Simulation summary

With r²SCAN+rVV10, we obtain for the reaction Ge-Se + H2O → Ge-OH + H-Se of one molecule with one Ge-Se bond in amorphous GeSe network (single representative bond, d(Ge–Se) = 2.37 Å, ∠Ge–Se–Ge = 107°, attacked Ge bonded to 2 Se + 2 Ge, leaving Se to 2 Ge) (remark: barely checked against measurements; a learned potential made the glass; probably about 0.2 eV too low, to judge by coupled cluster on molecules; the highest of 2 saddles) a transition-state energy relative to the gas-phase molecule and pristine glass of 1.47 eV.